We ran Boltzmann transport at a constant relaxation time (r2SCAN's bands fitted to HSE06's, with spin-orbit coupling) on CdSb2 in I4122 (temperature: 600, bands: hse06, doping: 19) and found that its n-type Seebeck coefficient S (10¹⁹ cm⁻³, 600 K, CRTA) is -193 μV/K, its electron inertial (conductivity) effective mass at 600 K for n = 10¹⁹ cm⁻³ is 0.16 mₑ, its N_v*K* (n-type, 10¹⁹ cm⁻³, 600 K) is 1.5, its n-type PF_max (600 K, τ = 10 fs) is 9.5 μW/(cm K²), its doping-optimised n-type power factor along the most favourable axis at 600 K for a 10 fs scattering time is 14.3 μW/(cm K²) and its n-type power factor anisotropy at 600 K (best-axis peak over worst-axis value at the same doping) is 2.0.